DFT results

crystal	space group	case	method	remark	largest wavenumber from the one-atom partial Hessian (rest of the lattice frozen) [1/cm]	Einstein wavenumber along the intermediate principal axis (all other atoms fixed) [1/cm]	Einstein-oscillator wavenumber ν̃_E for one atom vibrating along its axis of smallest force constant in an otherwise rigid lattice [1/cm]
4H-SiC	P63mc, no. 186	H_{i}–V_{Si} center, 4H polytype, charge -1, C3v symmetry, atom: the defect's H, with 1 C as neighbours	r²SCAN	the ground state's spin is unsure	2912	964	957